First-principles data

At the CHGNet 0.3.0+D3(BJ) (machine-learned potential) level, zinc-blende GaSb (F-43m) (-4.5% biaxial strain in the (111) plane) shows a strain energy per atom of 8.275 meV/atom and an average in-plane normal stress (+ tensile, − compressive) of -1.327 GPa.

According to PBE+D3(BJ), Nb2S8SnZr (P3m1) (under biaxial strain of -0.8% in the (0001) plane) has a density of states N(E) averaged over approximately EF ± 0.4 eV of 0.331 states/eV per atom, a strain energy per atom of 1.387 meV/atom and an average in-plane normal stress (+ tensile, − compressive) of -1.453 GPa.

At the r2SCAN meta-GGA level, rhombohedral Sb (R-3m) (-1.2% biaxial strain in the (0001) plane) shows a strain energy per atom of 2.870 meV/atom and an average in-plane normal stress (+ tensile, − compressive) of -1.157 GPa.

At the r2SCAN meta-GGA level, MoRu9 (P-6m2) (under biaxial strain of -0.5% in the (0001) plane) shows a unit cell dimension a of 2.702 angstrom, a c lattice constant of 21.52 angstrom, a D_calc of 12.28 g cm⁻³, an average nearest-neighbor distance of 2.645 angstrom, a shortest Ru nearest-neighbour distance of 2.631 angstrom and a longest Ru bond length in the first coordination shell of 2.727 angstrom.